Computed values

crystal  space group  functional  remark  formation energy [eV/atom]
RhCuAl₆  P4/mmm  MACE-MPA-0 (machine-learned potential)  -  -0.3
CdHg₂S₂Se  Cmc2₁  r2SCAN meta-GGA  -  -0.4
Li2IrSb  F-43m  HSE06 hybrid DFT  -  -0.5
MoGaOBr₄  C2  rVV10  -  -1.1
CaYSi₂  Amm2  TPSS  -  -0.7
Mo₃As  Pm3̄n  PET-OMat-S (machine-learned potential)  -  0.0
Sc2InGa2N5  C2/m  RPA@r²SCAN  -  -0.8
BaCu₂P₂  I4/mmm  AM05  doubtful: it includes the strain energy of another functional's geometry  -0.6
Po₃Se₂S₄  P1  PET-MAD-S 1.6+D3(BJ) (machine-learned potential)  -  0.0
Ba₆PtAg  Amm2  optPBE-vdW  -  -0.3
TaAgNi2  I4/mmm  MACE-MPA-0 (machine-learned potential)  -  0.0
Hf₂Mo₂C₃  I4/mmm  BEEF-vdW  doubtful: it includes the strain energy of another functional's geometry  -0.5
Ir₇Cu  Fm3̄m  HSE06 hybrid DFT  doubtful: it includes the strain energy of another functional's geometry  0.1
Ti₂CrN  P3̄m1  PET-OMat-S (machine-learned potential)  -  -0.8
Be₂Zn₃CdTe₆  P1  r2SCAN meta-GGA  -  -0.5
WCdInF₆  P312  HSE06 hybrid DFT  doubtful: the cells may be in different spin or electronic states, so their differences needn't come from the stated change  -2.0